DFT results

Rb4HgPu3S8 (rubidium mercury plutonium sulfide) (#166) was studied in HSE06, where its computed band gap equals 0.0 eV.
KBrF5 (C2/c) was studied in HSE06, where its computed band gap equals 0.0 eV.
Within r²SCAN, TiMn intermetallic (#221) is found to have a computed band gap of 0.0 eV.
Within HSE06, Mg2SnGeN4 (#31) is found to have a computed band gap of 2.7 eV.